At the r2SCAN+rVV10 shifted to the HSE06 gap level, BaSrGeSe4 [P21/m] shows a refractive index at long wavelengths of 2.37, an electronic permittivity of 5.61, a refractive index at 589 nm of 2.52, a birefringence at long wavelengths of 0.040, a birefringence at 589 nm of 0.061 and an onset of direct absorption at 1 per μm of 2.53 eV.

At the r2SCAN+U level, RbV2MoO8 [P-1] shows a mean electron mass of 2.10 m_e.